First-principles data

With optPBE-vdW, we obtain for BaRhSbO6 (space group P312) a total magnetic moment per atom of 0.22 μ_B/atom.
With r2SCAN, we obtain for CaIn2SnO6 (space group R3) ((10-10)-plane biaxial strain: +0.75%) a lowest optical phonon frequency at Γ (imaginary shown as negative) of 133.8 cm⁻¹, a mean electronic dielectric constant ε_∞ of 4.072 and a static refractive index n(0) averaged over directions of 2.018.
With PET-OMAD-S (machine-learned potential), we obtain for CaMgGe (space group F-43m) a longitudinal wave velocity of the polycrystalline aggregate of 5.202 km s⁻¹, an aggregate shear-wave velocity V_S of 2.979 km s⁻¹ and a Debye temperature (elastic) of 335.8 K.
With r2SCAN, we obtain for ScAgGa (space group P-6m2) (under uniaxial strain of +0.75% in the [1-100] direction) a mean ε_trans of -0.221 %.
With rVV10, we obtain for YZnNS (space group R-3m) an elastic stiffness coefficient c13 of 22.89 GPa, an elastic stiffness coefficient c33 of 61.03 GPa, an elastic stiffness coefficient c44 of 4.49 GPa and a Poisson's ratio (Voigt–Reuss–Hill average) of 0.386.
With r2SCAN+SOC, we obtain for Al2C3N6 (space group R-3c) a mean atomic volume of 10.6 Å³ per atom.
With r2SCAN+rVV10, we obtain for CuFeSe2 (space group P-4m2) (remark: not the ground state) a ΔH_f of -0.26 eV atom⁻¹.
With PBEsol, we obtain for MgCdO2 (space group R3m) (+3.6% biaxial strain in the (0001) plane, other dimensions held) a calculated direct band gap of 0.674 eV.